{"compound": "rhombohedral Mg3WO6", "space_group": "R-3", "method": "DFT (r2SCAN)", "splitting of the top two valence bands [eV]": 0.11}
{"compound": "monoclinic Ni2Cu8Au", "space_group": "C2/m", "method": "DFT (r2SCAN)", "electron occupation of the 3d subshell per nickel atom": 9.0, "occupied Ni 3d band centre relative to EF [eV]": -1.44, "electron occupation of the 3d subshell per copper atom": 9.8, "occupied Cu 3d band centre relative to EF [eV]": -2.93, "electron occupation of the 5d subshell per gold atom": 9.7, "occupied Au 5d band centre relative to EF [eV]": -5.29}